Computed values

CaPuO₄ (space group R3̄m), (112̄0) surface plane, 7.7 Å film
functional: DFT (r2SCAN)
ionization potential: 4.90 eV

CdHgTe₂, Zn_Hg center in a sheet, 1 in 8
functional: DFT (r2SCAN)
ionization potential: 5.75 eV

Ga₃N₂P (space group P31m), (101̄0) surface plane, 5.1 Å film
functional: DFT (r2SCAN)
ionization potential: 5.82 eV

AgCuF₆ (space group R3̄), (101̄0) surface plane, 4.5 Å film
functional: r²SCAN+rVV10
ionization potential: 9.21 eV